At the r2SCAN+D4 level, InBiTe$_3$ (space group R3m) shows a hole mass (harmonic mean over directions) of 0.428 m_e. At the mTASK level, InCs$_2$H$_5$ (space group P4/mmm) (ε_[110] = -1%, uniaxial) (remark: doubtful: the differences between the cells may be largely numerical noise or rounding) shows a hole mass (harmonic mean over directions) of 1.408 m_e.